Calculated properties

formula & space group & system & theory & remark & result \\
\hline
reaction Ti(N(CH3)2)3Cp(g) + 2/3 Si3H8(g) → TiSi2(s) + CpH(g) + 3 CH3NCH2(g) + 11/3 H2(g) & - & - & ωB97M(2) with measured sublimation enthalpies and rev-vdW-DF2's formation energy of the solid & the same calculation in ωB97M-V missed its lab check & heat of reaction at 298 K (ΔH) 3.13 eV \\
tetragonal rutile SnO$_2$ & - & Cr substitutional on Sn, charge +2, spin 1, about C2v symmetry, nucleus: Sn with 6 O at 2.05 to 2.16 Å, 3.73 Å from the atom with the most spin, mean of 4 alike & r2SCAN on HSE06 geometries & the isotropic part lacks core polarization & a$_{iso}$(¹¹⁹Sn) -28.9 MHz; ¹¹⁹Sn dipolar hyperfine coupling T (A∥ = a$_{iso}$ + 2T) -1.48 MHz \\
pristine (10$\bar{1}$0) surface of wurtzite ZnO & - & ordered monolayer of the thiol C12H23F3S (R-SH → RS* + H*, R = 12,12,12-trifluorododecyl, H* on a surface anion), 2.39 molecules per nm², 2 per cell & rev-vdW-DF2 & not checked against measurements & reaction energy per molecule relative to the uncoated surface and gas-phase molecules (negative = favorable) -2.78 eV; monolayer formation energy per unit area from the uncoated surface and the gas (negative if favourable) -6.6 eV/nm² \\
AlH(CH$_3$)(ads) on NiAl(100) with Al termination & - & - & rev-vdW-DF2 & this method missed its lab check & energy of formation from Al(s) and CH$_4$(g) -0.80 eV \\
polar Pca2₁ phase of HfO$_2$ with 3.12 cat.% Sc and H on 1.56% of anion sites & - & stress-free, one quasi-random Hf31ScO63H cell, uniform polarization reversal with the polar and spacer layers swapping roles & HSE06 on r2SCAN+rVV10 geometries & another path to the same state is lower & theoretical bandgap energy (at the transition state) 6.31 eV \\
uncovered (110) face of molybdenum & - & surface Mo atom (bonded to H and 10 Mo, and to Si of the adsorbate; level with the adsorbate-free surface's top heavy atom; one of 2 alike) beside intact adsorbed SiH3(NEt2), coverage 0.89 per nm² & r2SCAN on r2SCAN+rVV10 geometries & at best metastable, as a reacted form is lower & Bader charge on Mo in the ground state 0.12 e; QTAIM charge of Mo in the presence of the core hole, including the hole's charge -0.36 e \\
polar orthorhombic (Pca21) HfO2 with N on 3.12% of the anion sites and H on 3.12% of the anion sites & - & stress-free, Hf32O60N2H2 cell & r2SCAN+rVV10 & - & density ρ 10.486 g/cm³; effective frequency of the polar phonons 325 cm-1 \\
atomic F adsorbed on Si-terminated Mo3Si(110) precovered with 5.9 F per nm² & - & 1.35 nm² cell & rev-vdW-DF2 & - & Bader charge on the adsorbate (net) -0.85 e; Δφ on adsorption -0.04 eV; highest harmonic vibrational frequency of the adsorbate 530 cm-1 \\
Pd$_2$Al$_3$ & P$\bar{3}$m1 & freestanding NW (wire axis ∥ [2$\bar{1}$$\bar{1}$0], D = 0.58 nm), 7 atoms per repeat, as Al4Pd3 & RPBE on rescaled r2SCAN geometries & not checked against measurements & energy per atom relative to the bulk crystal at 0 K (excess atoms referenced to Pd metal) 0.879 eV atom⁻¹; nominal-area surface energy γ (0 K, excess atoms at the chemical potential of bulk Pd metal) 1.25 J m⁻² \\
amorphous phase of In-Ga-Zn-O with 4:1:1 cation stoichiometry & - & O atom (bonded to 4 In; 2.76 Å from the defect) at an O vacancy (charge +2; the missing O was bonded to 3 In; nearest metals In at 2.3 Å, In at 2.5 Å, In at 2.8 Å, In at 3.0 Å and In at 3.1 Å) & DFT (r2SCAN) & not checked against measurements; a learned potential made the glass; without the cell's charged background, about 0.2 eV higher per unit of positive charge; with the core hole its sign may differ & initial-state contribution to the O 1s binding energy shift from the average over O atoms in the defect-free film 0.65 eV; change in the atom's initial-state O 1s binding energy on introducing the defect 0.51 eV \\
V_As–2H complex near the Al$_2$O$_3$/cation-terminated In$_{0.5}$Ga$_{0.5}$As(001) interface & - & 2.0 Å into the In0.5Ga0.5As from interface 1, the upper cation-terminated (001) face of In0.5Ga0.5As against Al2O3 & HISS & one site in one model; shallow levels aren't counted; the passivant doesn't stay bonded at the defect; includes a wider rearrangement of the stack; its depth differs with its charge & thermodynamically stable charge state for E$_F$ at the In$_{0.5}$Ga$_{0.5}$As valence band maximum 3 e; q (E$_F$ at In$_{0.5}$Ga$_{0.5}$As CBM) -1 e \\
HfZrO4 & Pc & Sc on Hf's site next to interstitial H, polar orthorhombic phase, Hf and Zr in alternate (001) planes, charge -2 & DFT (r2SCAN) & such values missed their lab check, which had only other elements; the frozen core may make Hf's shifts 10 to 20% too large & Hf 4f initial-state CLS (binding-energy scale, perfect-crystal reference) of one atom at a distance of 2.6 Å from the defect centre -0.28 eV; Hf 4f initial-state CLS (binding-energy scale, perfect-crystal reference) of one atom at a distance of 3.8 Å from the defect centre -0.20 eV \\